| formula | case | method | remark | result |
|---|---|---|---|---|
| adsorbate layer of CH on Al$_3$Ta(110) with Al termination | in-plane cell area 1.4 nm² | r2SCAN+rVV10//rev-vdW-DF2 | not checked against measurements; the surface itself rearranges | E$_f$ per adsorbate at 8.6 nm⁻² (average, referenced to CH$_4$(g) and H$_2$(g)) 1.79 eV; E$_f$ per adsorbate at 9.3 nm⁻² (average, referenced to CH$_4$(g) and H$_2$(g)) 1.81 eV; E$_f$ per adsorbate at 10.0 nm⁻² (average, referenced to CH$_4$(g) and H$_2$(g)) 1.85 eV |
| gas-phase reaction Al(EtCp)(CH3)2 → Al(cyclo[C(CH2)CHCHCHCH])(CH3)2 + CH3 | - | ωB97M-V//PBE0-D3(BJ) | not checked against measurements | enthalpy change for the reaction at 298 K 318.8 kJ mol⁻¹ |